DFT results

monoclinic CaTlSbBr2Cl4 (#5), +3% uniaxial strain along [001], other dimensions held | GGA-PBEsol | frequency of the lowest Γ-point optical mode (negative values denote imaginary frequencies) 26.43 cm⁻¹ | mean clamped-ion dielectric constant 3.754 | static refractive index n(0) averaged over directions 1.938
cubic BaSiF6 (#225), +3% biaxial strain in the (001) plane | r2SCAN meta-GGA | frequency of the lowest Γ-point optical mode (negative values denote imaginary frequencies) 34.08 cm⁻¹ | mean clamped-ion dielectric constant 1.716 | static refractive index n(0) averaged over directions 1.310 | birefringence n_∥ − n_⊥ relative to the optic axis 0.006
orthorhombic In2TaAsO8 (#65) | HSE06 hybrid DFT | frequency of the lowest Γ-point optical mode (negative values denote imaginary frequencies) -65.70 cm⁻¹
KLi2F3 (Immm) | HISS | frequency of the lowest Γ-point optical mode (negative values denote imaginary frequencies) 130.6 cm⁻¹
orthorhombic Cs2VI3F (#71), +2% uniaxial strain along [010] | GGA-PBEsol | frequency of the lowest Γ-point optical mode (negative values denote imaginary frequencies) 25.17 cm⁻¹
NaBC (P63/mmc), +1.5% biaxial strain in the (0001) plane | r2SCAN+D3(BJ)-ATM | frequency of the lowest Γ-point optical mode (negative values denote imaginary frequencies) 163.9 cm⁻¹ | mean clamped-ion dielectric constant 7.900 | static refractive index n(0) averaged over directions 2.811
hexagonal FrLaO2 (#194), on the lattice of FrYO2 | r2SCAN meta-GGA | frequency of the lowest Γ-point optical mode (negative values denote imaginary frequencies) 38.64 cm⁻¹ | mean clamped-ion dielectric constant 4.237 | static refractive index n(0) averaged over directions 2.058 | birefringence n_∥ − n_⊥ relative to the optic axis -0.077
rhombohedral Lu2PbI2 (#166), -1.5% biaxial strain in the (0001) plane | r2SCAN+D3(BJ) | frequency of the lowest Γ-point optical mode (negative values denote imaginary frequencies) 56.37 cm⁻¹